Compound	Case	Functional	Result
hydroxylated monoclinic ZrO2(-111), with 2.3 terminal OH, 2.3 bridging OH and 2.3 H2O per nm²	reaction O-H* + Hf(NEtMe)4 → O-Hf(NEtMe)3* + HNEtMe (first ligand exchange), surface cell area 1.33 nm²	r²SCAN+rVV10	product-state bond length of the newly formed Hf–O bond 2.08 Å
(101) face of α-cristobalite (SiO2) bearing 4.9 single silanol groups per square nanometer	reaction O-H* + HfCl4 → O-HfCl3* + HCl, 1.63 nm² surface unit cell	r²SCAN+rVV10	bond distance of the new Hf-O bond in the final state 1.91 Å